Simulation summary

| Formula | Case | Functional | Remark | Result |
|---|---|---|---|---|
| otherwise clean Si0.5Ge0.5(001)(2×1) of an unrelaxed epilayer lattice-locked to silicon, −2.0% biaxial strain | reaction Cl* + H* → HCl(g) (recombinative desorption) at neighbouring atoms of two dimers in one row (Ge-Cl and Ge-H), 2.36 nm² simulation cell | RPBE//r2SCAN+rVV10 | not checked against measurements; one random arrangement of the alloy | reaction energy with products at infinite separation 1.07 eV; energy of reaction to the adsorbed products (desorption not included) 1.01 eV; energy of desorption of the gaseous product 0.06 eV |
| CHCHCHCHCCHCHCH* → CHCHCHCHC* + CHCHCH* on Al-terminated θ-CuAl2(001) | - | optB88-vdW//rev-vdW-DF2 | not checked against measurements | reaction energy relative to isolated adsorbed species, without coadsorbate interactions -0.28 eV |